Simulation summary

low-cristobalite SiO2(101) (single-silanol coverage: 4.9 nm⁻²), loss peak (mostly the O-H stretch of OH bonded to Hf and Si) in the infrared difference spectrum (after less before, reacting groups only, field normal to the surface, 20 cm-1 line width) of the step O-Hf(OMe)3* → O-HfH(OMe)2* + H2C=O (earlier: Hf(OMe)4 monomer binds at O-H and loses OMe as MeOH), 1.6 nm² cell by r2SCAN+rVV10 (remark: such values missed their lab check in r2SCAN+rVV10; the product may have lower forms) => harmonic frequency 3682 1/cm